DFT results

At the r2SCAN ΔSCF level, an O-site vacancy (V_{O}) in tetragonal hafnium(IV) silicate (space group I41/amd) (charge +2, atom: O with 2 Si at 1.65 to 1.76 Å and 1 Hf at 2.29 Å, 4.2 Å from the defect) (remark: such values missed their lab check) shows an O 1s core-electron binding energy shift (ΔCEBE) relative to the pristine lattice of 1.80 eV, an O 1s BE shift due to initial-state effects, relative to the perfect lattice of 1.61 eV and a final-state relaxation contribution to the O 1s BE shift from the perfect-lattice value of 0.19 eV.

According to HSE06 ΔSCF on r2SCAN geometries, an O atom (neighbours Ga at 1.91 Å (which has 4 O), Zn at 2.00 Å (3 O), In at 2.13 Å (5 O); 2.35 Å from the defect) at an O vacancy holding one H (charge -1; as H on metal; the missing O was bonded to 1 In, 1 Ga and 2 Zn; nearest metals Zn at 1.6 Å, In at 2.0 Å, In at 2.2 Å, Zn at 2.3 Å and Ga at 3.0 Å) in amorphous In-Ga-Zn oxide (In:Ga:Zn = 4:2:3) (remark: not checked against measurements; a learned potential made the glass; it may ionize in a larger cell; metals trap two of the electrons, and in HSE06 such forms are almost never as stable as charge +1; without the cell's charged background, about 0.2 eV higher per unit of positive charge) has an O 1s core-level binding energy shift relative to the O average in the defect-free film of -0.38 eV.

At the r2SCAN ΔSCF on r2SCAN+rVV10 geometries level, an O atom (in CO2; bonded to C, and to Si of the surface) of reacted CO2 (inserted into a surface Si-Si bond) on H–Si(100)(2×1) with one Si–H bond per dimer atom (surface concentration Γ = 0.85 nm⁻²) (remark: not checked against measurements; other products may be lower) shows an O 1s CLS vs. C-bonded O in gas-phase CO2 of -4.66 eV, an initial-state part of BE(O 1s) − BE(1s of C-bonded O in CO2 gas) of -1.23 eV and an O 1s final-state shift (screening part only) vs. C-bonded O in CO2(g) of -3.43 eV.

According to LAK ΔSCF on r2SCAN geometries, an O atom (bonded to 2 Hf at 2.02 to 2.17 Å and 1 W at 2.07 Å; 2.5 Å from the defect's centre; 1.9 Å into the orthorhombic Hf0.5Zr0.5O2 from the electrode's outer plane that the polarization points away from) at interstitial O (in the electrode's outer plane that the polarization points away from) in a stack of orthorhombic Hf0.5Zr0.5O2 MIM structure (W(001) electrodes, O excess of 6.0 atoms/nm²) (remark: atoms' shifts narrowly missed their lab check; one small model of the interface; the stack has a lower, rebuilt form) has an O 1s chemical shift relative to the same atom in the absence of the defect of -0.06 eV.